Task: estimate the r²SCAN+rVV10 result for SrAm2Se4 in I-42d.
Answer: mean atoms-in-molecules (AIM) basin volume for Sr 17.9 Å³, mean atoms-in-molecules (AIM) basin volume for Am 20.9 Å³ and mean atoms-in-molecules (AIM) basin volume for Se 29.6 Å³